Computed values

| compound | symmetry | method | result |
|---|---|---|---|
| Ag₂Cr₂AsS₆ | C2/m | r²SCAN | number of electrons in occupied 4d states per Ag atom 9.8; silver 4d band centre (filled states only, valence band top at zero) -3.78 eV; number of electrons in occupied 3d states per Cr atom 4.7; chromium 3d band centre (filled states only, valence band top at zero) -2.40 eV; number of electrons in occupied 4s states per As atom 1.8; arsenic 4s band centre (filled states only, valence band top at zero) -10.77 eV |
| Sr6RhBi2 | P21/c | r2SCAN+rVV10 | magnetic moment per atom 0.0 μ_B/atom |